crystal	symmetry	case	functional	remark	result
Mn2 cluster on Ir(111)	-	best structure from the search, no reaction with the substrate	RPBE	the same calculation in r2SCAN+rVV10 missed its lab check	binding energy per atom against isolated adatoms (positive if bound) -0.01 eV; energy to detach one atom as an isolated adatom -0.02 eV; binding energy per atom against free atoms (positive if bound) 3.28 eV
elemental silicon	Fd-3m	Se_Si at the 60° perfect dislocation, Burgers vector 1/2⟨110⟩, line along ⟨110⟩, glide plane (111), core structure: glide set, with a 5/7 ring and its core atoms paired along the line, one defect per 15.4 Å of line	HSE06 on r²SCAN geometries	not checked against measurements	most stable charge state (at the core, Fermi level at mid-gap) 0.00 e; most stable charge state (in the bulk, Fermi level at mid-gap) 1 e; transition level above the bulk valence band (+2/+1, in the bulk) 0.56 eV; transition level above the bulk valence band (+1/0, in the bulk) 0.92 eV
gas-phase ligand-exchange reaction TaI<sub>5</sub> + SiCl<sub>4</sub> → TaClI<sub>4</sub> + SiCl<sub>3</sub>I	-	-	ωB97M-V//ωB97X-D3(BJ)	-	Eckart tunneling factor at the highest transition state (100 °C) 1; Eckart tunneling factor at the highest transition state (200 °C) 1; Eckart tunneling factor at the highest transition state (300 °C) 1; Eckart tunneling factor at the highest transition state (400 °C) 1
wurtzite aluminium nitride	-	Zn on the Al site next to a N vacancy (Zn<sub>Al</sub>–V<sub>N</sub>), total spin moment of 0 μB in the +2 charge state and 1 μB in the +1 charge state	DD-r²SCAN	such values missed their lab check	relaxation energy (charge +2, from the geometry of charge +1) 1.20 eV; Huang Rhys factor (charge +2, from the geometry of charge +1) 33; effective phonon energy (charge +2, along the +2/+1 configuration coordinate) 32 meV; relaxation energy (charge +1, from the geometry of charge +2) 1.25 eV; Huang Rhys factor (charge +1, from the geometry of charge +2) 32; effective phonon energy (charge +1, along the +2/+1 configuration coordinate) 34 meV
reaction Zr(CH3CH(CH2)CH3)Cl3* + H* → ZrCl3* + CH3CH(CH3)CH3* on Al-terminated D023-ZrAl3(110)	-	-	r²SCAN+rVV10//rev-vdW-DF2	the same calculation in rev-vdW-DF2 missed its lab check	activation barrier from the separately adsorbed reactants 0.80 eV
amorphous InGaO_x (In/Ga = 2/1)	-	O atom (bonded to 3 In and 1 Ga at 2.04 to 2.32 Å), quenched sample no. 6, free of defects	LAK on r²SCAN geometries	such values missed their lab check; a learned potential made the glass	quadrupole coupling C_Q of ¹⁷O -2.21 MHz
a free-standing (111) film of 6 cation layers cut from polar orthorhombic (Pca21) HfO2	-	polar axis c, 1×2 cell, with 2 × (OH⁻ added on the positive face and H⁺ added on the negative face), doped with 2 Al for Hf and 1 O vacancy per 90 Å² cell, dopants in the middle layers	r²SCAN on r²SCAN+rVV10 geometries	not checked against measurements; sensitive to the arrangement of H; its sign can depend on which middle layer the dopants took	change on doping in the vacuum-level step (polarization's positive face minus polarization's negative face) 0.08 eV
lead zirconium oxide	Pbam	S on the O site (S<sub>O</sub>), on the 4f site coordinated by 2 Zr at 2.05 Å on average	HSE	a charge may not be stable; a lower state may be missing; the host's gap is unsure	transition level above valence band (0/-2) 3.75 eV; transition level below conduction band (0/-2) 0.17 eV